First-principles data

Ta2ZrC3 (space group No. 139), (001) slab, 13.5 Å thick layer | r²SCAN | density of states within about 0.2 eV of the Fermi level 0.330 states/eV per atom
MnSb2 (space group Pa-3), (001) surface, 9.7 Å film | PBEsol | density of states within about 0.2 eV of the Fermi level 0.740 states/eV per atom | spin polarisation near the Fermi level -40.16 % | largest spin moment on one atom 2.782 μB
Au3SrSi2 (space group No. 12), (100) slab, 21.9 Å thick layer | PBEsol | density of states within about 0.2 eV of the Fermi level 0.346 states/eV per atom
Co5Ru2 (space group No. 166), (10-11) slab, 11.0 Å thick layer | r²SCAN+rVV10 | density of states within about 0.2 eV of the Fermi level 0.933 states/eV per atom | spin polarisation near the Fermi level -38.65 % | largest spin moment on one atom 2.128 μB
Ir2Si (space group No. 62), (100) slab, 13.1 Å thick layer | LDA | density of states within about 0.2 eV of the Fermi level 0.637 states/eV per atom
MoTa3As3P (space group No. 8), (010) slab, 8.4 Å thick layer | r²SCAN | density of states within about 0.2 eV of the Fermi level 0.486 states/eV per atom
Al4PtIr3 (space group No. 123), (110) slab, 8.2 Å thick layer | HSE06 | density of states within about 0.2 eV of the Fermi level 0.355 states/eV per atom
VHf2C3 (space group No. 164), (10-10) slab, 8.2 Å thick layer | v2-sregTM | density of states within about 0.2 eV of the Fermi level 0.467 states/eV per atom